Simulation summary

Y₄Cd₄AlGa₃ [Imm2] was studied in r2SCAN (remark: doubtful: the cell and its end members may not have kept one structure), where its energy of mixing ΔE_mix (reference states: YCdAl and YCdGa, both in space group P63/mmc) equals -0.035 meV per atom.